Calculated properties

the Ru adatom on pseudomorphic 2 ML Mo/Ta(110) was studied in transition-state theory on RPBE with r2SCAN+rVV10's prefactor (remark: not checked against measurements; the added element's arrangement is assumed), where its single-path hopping rate in the most favourable direction at 25 °C equals 100 s⁻¹, its single-path hopping rate in the most favourable direction at 100 °C equals 11000 s⁻¹, its single-path hopping rate in the most favourable direction at 250 °C equals 2.4e+06 s⁻¹ and its single-path hopping rate in the most favourable direction at 400 °C equals 4.6e+07 s⁻¹.
Within transition-state theory on PBEsol, a single Cu adatom on Cu(100) with Mo in a quarter of its top layer (remark: not checked against measurements; the added element's arrangement is assumed) is found to have a single-path hopping rate in the most favourable direction at 25 °C of 1400 s⁻¹, a single-path hopping rate in the most favourable direction at 100 °C of 110000 s⁻¹, a single-path hopping rate in the most favourable direction at 250 °C of 1.6e+07 s⁻¹ and a single-path hopping rate in the most favourable direction at 400 °C of 2.5e+08 s⁻¹.
Ir/W(110) (single adatom, 1.5% biaxial tensile strain) was studied in transition-state theory on RPBE with r2SCAN+rVV10's prefactor (remark: not checked against measurements), where its single-path hopping rate in the most favourable direction at 25 °C equals 0.024 s⁻¹, its single-path hopping rate in the most favourable direction at 100 °C equals 13 s⁻¹, its single-path hopping rate in the most favourable direction at 250 °C equals 17000 s⁻¹ and its single-path hopping rate in the most favourable direction at 400 °C equals 870000 s⁻¹.
Within transition-state theory on r2SCAN+rVV10, a single Ru adatom on one layer of pseudomorphic W on Ru(0001) (remark: not checked against measurements; the added element's arrangement is assumed) is found to have a single-path hopping rate in the most favourable direction at 25 °C of 850000 s⁻¹, a single-path hopping rate in the most favourable direction at 100 °C of 1.8e+07 s⁻¹, a single-path hopping rate in the most favourable direction at 250 °C of 5.6e+08 s⁻¹ and a single-path hopping rate in the most favourable direction at 400 °C of 3.9e+09 s⁻¹.
Within transition-state theory on r2SCAN+rVV10 with RPBE's prefactor, a single Cu adatom on a 1-ML pseudomorphic Cu film on Co(0001) (remark: not checked against measurements; the added element's arrangement is assumed; only a scale, as the barrier is under 3 kT) is found to have a single-path hopping rate in the most favourable direction at 25 °C of 3e+11 s⁻¹, a single-path hopping rate in the most favourable direction at 100 °C of 4.2e+11 s⁻¹, a single-path hopping rate in the most favourable direction at 250 °C of 6.3e+11 s⁻¹ and a single-path hopping rate in the most favourable direction at 400 °C of 7.9e+11 s⁻¹.
Within transition-state theory on r2SCAN+rVV10, Ni/Mo(110) (single adatom) (remark: this method missed its lab check on barriers) is found to have a single-path hopping rate in the most favourable direction at 25 °C of 110000 s⁻¹, a single-path hopping rate in the most favourable direction at 100 °C of 2.9e+06 s⁻¹, a single-path hopping rate in the most favourable direction at 250 °C of 1.2e+08 s⁻¹ and a single-path hopping rate in the most favourable direction at 400 °C of 9.9e+08 s⁻¹.
a single Ir adatom on Ir(111) under 1.5% of biaxial tension was studied in transition-state theory on RPBE with r2SCAN+rVV10's prefactor (remark: not checked against measurements), where its single-path hopping rate in the most favourable direction at 25 °C equals 9300 s⁻¹, its single-path hopping rate in the most favourable direction at 100 °C equals 480000 s⁻¹, its single-path hopping rate in the most favourable direction at 250 °C equals 4.2e+07 s⁻¹ and its single-path hopping rate in the most favourable direction at 400 °C equals 5.1e+08 s⁻¹.
Within transition-state theory on PBEsol with r2SCAN+rVV10's prefactor, Ru/Pt(111) (single adatom) (remark: the same calculation in r2SCAN+rVV10 missed its lab check on barriers) is found to have a single-path hopping rate in the most favourable direction at 25 °C of 8.2e+07 s⁻¹, a single-path hopping rate in the most favourable direction at 100 °C of 6.7e+08 s⁻¹, a single-path hopping rate in the most favourable direction at 250 °C of 7.3e+09 s⁻¹ and a single-path hopping rate in the most favourable direction at 400 °C of 2.8e+10 s⁻¹.